DFT results

Formula, Space group, System, Method, Remark, Result, experiment
La2Rh3Ni, R-3m, "Co substituting for Rh, 1 in 12", r²SCAN, -, lattice constant a 5.454 Å; lattice constant c 12.51 Å; mean distance from the doped site to its 12 nearest neighbours 2.861 Å; change in volume per atom -0.981 %, -
Cd4Hg4S5Te3, Pm, "Bi substituting for Te (site 1 of 3), 1 in 6", HSE03, doubtful, net spin moment of the cell 0.500 μB; largest spin moment on one atom 0.139 μB, -
tetragonal HfS (110) surface, "I4₁md, No. 109", 8.3 Å film, r²SCAN, -, surface energy 1.71 J/m2, -
Ruddlesden–Popper Ca₃Mn₂O₇, "Cmc2₁, No. 36", "Cl at the O position (site 3 of 4), 1 in 28", r²SCAN, not the ground state, net spin moment of the cell 25 μB; largest spin moment on one atom 2.815 μB, -
orthorhombic Ta₂NbWS₈, "Pmm2, No. 25", "neutral W antisite on the Ta site (site 1 of 2), 24-atom cell, from the pure elements", optB88-vdW, doubtful: it includes the strain energy of another functional's geometry, formation energy 0.72 eV, -
RbBa2TaO5, Immm, "(010) surface, 12.9 Å film", HSE, -, electron affinity 2.55 eV, -
NiTa2O6, P42/mnm, "Hf substituting for Ni, 1 in 4", HSE, -, theoretical widest gap near the Fermi level 3.145 eV; theoretical gap between filled and empty levels 0.000 eV; net spin moment of the cell 4 μB; largest spin moment on one atom 1.595 μB, -
ZrCuAl, P-6m2, -, WC, -, density of states within about 0.4 eV of the Fermi level 0.619 states/eV per atom, -
Zr8ZnCd3O2, P1, -, vdW-DF-cx, doubtful: it includes the strain energy of another functional's geometry, energy of mixing from Zr4Zn2O and Zr4Cd2O in the C2/m structure 13.66 meV/atom, -
tetragonal La₂Rh₃GaSi₄, "P4̄m2, No. 115", "neutral native Si interstitial, 30-atom cell", TM, -, density of states within about 0.4 eV of the Fermi level 0.468 states/eV per atom, -
K2CuVSe4, Fddd, "(100) surface, 5.5 Å film", HSE, -, largest spin moment on one atom 2.030 μB, -
orthorhombic SrAg₂GeS₄ (010) surface, "Pmn2₁, No. 31", 13.0 Å film, SevenNet-l3i5 (machine-learned potential), -, surface energy 0.12 J/m2, -
rock-salt ZnO (110) surface, -, 4.5 Å film, GGA-PBEsol, -, theoretical band gap 0.00 eV, "bulk ZnO (wurtzite, P63mc): band gap 3.37 eV"
Cd3Zn2SeTe4, Imm2, "(100) surface, 8.8 Å film", HISS, -, electron affinity 3.48 eV, -
rhombohedral Mn₂ZnC (112̄0) surface, "R3m, No. 160", 8.4 Å film, DFT-LDA, doubtful: it includes the strain energy of another functional's geometry, surface energy 2.77 J/m2, -
monoclinic CuSnBiTe₃, "P2₁/m, No. 11", -, GGA-PBEsol, without LO-TO splitting, highest zone-center phonon 220 cm-1, -
YbIn₃, -, "slab cut parallel to the (111) plane, about 8 Å thick", WC, doubtful, density of states within about 0.2 eV of the Fermi level 0.921 states/eV per atom, -
rhombohedral GaAlS₃, "R32, No. 155", "neutral native Al interstitial, 70-atom cell, from the pure elements", GGA-PBEsol, -, formation energy 1.06 eV, -
tetragonal SrRhCoAs₂ (100) surface, "I4̄m2, No. 119", 3.9 Å film, GGA-PBEsol, -, work function 4.52 eV, -
orthorhombic TiSnSb, "Fddd, No. 70", -, HSE, -, theoretical band gap 0.00 eV, -
wurtzite GaAs, P63mc, "Hg substituting for Ga, 1 in 18", SevenNet-0 (machine-learned potential), -, substitution energy 1.06 eV, -
orthorhombic La₂Ni₂Au, "Cmmm, No. 65", -, DFT-LDA, doubtful: it includes the strain energy of another functional's geometry, formation energy -0.48 eV/atom, -
NaCl-type HoSb, -, -, GGA-PBEsol, -, magnetic moment 1.88 μB/atom, -
orthorhombic Li₂CdGeS₄, "Fmm2, No. 42", -, r²SCANh, -, theoretical band gap 3.40 eV, Li2CdGeS4 (Pmn21): band gap 3.1 eV